Calculated properties

At the DFT-r2SCAN level, CaAu2Ga3 [P6/mmm, no. 191] shows a calculated band gap of 0.00 eV.

According to DFT-r2SCAN, In2PAs [R3m] (+3% biaxial strain in the (0001) plane, other dimensions held) has an E_strained − E_unstrained of 21.56 meV/atom and a half-trace of the in-plane stress tensor (compression negative) of 3.956 GPa.

According to r²SCAN0, Ge2SeTe [R3m, no. 160] (uniaxially strained by +3% along [1-100]) has a calculated lowest direct band-gap energy E_dir of 1.982 eV.

According to DFT-HSE06, Rb2PtH4 [I4/mmm, no. 139] has a calculated lowest direct band-gap energy E_dir of 3.708 eV.